{"formula": "a Si dangling bond (backed by three C) near the interface of Al2O3 on 4H-SiC(0001)", "case": "0.8 Å into the 4H-SiC from interface 1, the Si face, (0001), of 4H-SiC against Al2O3, total charge 0, reaction: Si• + HCl → Si-Cl + H", "xc": "HISS", "remark": "one path at one site in one model; not checked against measurements", "ΔE_rxn (separated reactants → separated products) [eV]": 0.15}
{"formula": "Ga dangling-bond centre with two As and one O neighbours near the interface of Al2O3 and cation-terminated In0.5Ga0.5As(001)", "case": "0.5 Å into the In0.5Ga0.5As from interface 2, the lower cation-terminated (001) face of In0.5Ga0.5As against Al2O3, total charge 0, reaction: Ga• + HCl → Ga-Cl + H", "xc": "r²SCAN+rVV10", "remark": "one path at one site in one model; the dangling bond's spin starts on another atom; not checked against measurements", "ΔE_rxn (separated reactants → separated products) [eV]": 0.29}
{"formula": "three-coordinated Si defect (2 × Si, 1 × O neighbors) near the interface of Si(001) with a SiO2/Hf0.5Zr0.5O2 stack, SiO2 next to the Si", "case": "0.5 Å into the Si from interface 4, the lower (001) face of Si against SiO2, total charge 0, reaction: Si• + H2 → Si-H + H", "xc": "RPBE", "remark": "one path at one site in one model; the same calculation in HSE06 missed its lab check", "ΔE_rxn (separated reactants → separated products) [eV]": 1.09}
{"formula": "dangling bond on a Ga atom back-bonded to two Sb and one O, near the interface between Al2O3 and GaSb(001) terminated by Ga", "case": "0.2 Å into the GaSb from interface 1, the upper cation-terminated (001) face of GaSb against Al2O3, total charge 0, reaction: Ga• + HF → Ga-F + H", "xc": "r²SCAN", "remark": "one path at one site in one model; an end point may not be fully relaxed; not checked against measurements", "ΔE_rxn (separated reactants → separated products) [eV]": 0.69}
{"formula": "SiO2 on Si0.75Ge0.25(110) coherently strained to Si", "case": "Si dangling bond (backed by three Si, a centre of the Pb family) near the interface, 0.9 Å into the Si0.75Ge0.25 from interface 1, total charge 0, reaction: Si• + H2 → Si-H + H", "xc": "RPBE", "remark": "one path at one site in one model; the same calculation in HSE06 missed its lab check", "ΔE_rxn (separated reactants → separated products) [eV]": 1.31}
{"formula": "near-interface Ge dangling-bond defect backed by one Ge and two Si at SiO2 on relaxed Si0.5Ge0.5(001)", "case": "0.5 Å into the Si0.5Ge0.5 from interface 2, total charge 0, reaction: Ge• + HF → Ge-F + H", "xc": "RPBE", "remark": "one path at one site in one model; not checked against measurements", "ΔE_rxn (separated reactants → separated products) [eV]": 1.35}